Simulation summary

compound  functional  remark  result
cubic GeTe(110)/rhombohedral Ba3W2O9(01-12)  r²SCAN+rVV10  -  separation work 0.44 J m⁻²; d_min (film–substrate) 2.04 Å; potential step due to the interface dipole 1.05 eV
orthorhombic ZrGe(001)/orthorhombic GeSe(100)  r²SCAN+rVV10  this method failed a lab check: work of separation  separation work 1.15 J m⁻²
cubic Mg2Sn(111)/monoclinic MnPS3(001)  r²SCAN+rVV10  -  separation work 0.59 J m⁻²; d_min (film–substrate) 2.56 Å; potential step due to the interface dipole -1.22 eV
N-terminated Ta2N(−12−11) covered by Ca(111)  r²SCAN+rVV10  -  ideal work of separation (W_sep) 2.02 J m⁻²; work of adhesion (limited to the metal's work of cohesion) 1.12 J m⁻²; contact angle θ 0 deg; interface spacing 1.47 Å